DFT results

crystal & system & method & remark & harmonic mean of the directional hole effective masses [m_e] \\
\hline
β-vanadium pentoxide & ultrathin sheet, 1L & optB88-vdW & doubtful & 4.219 \\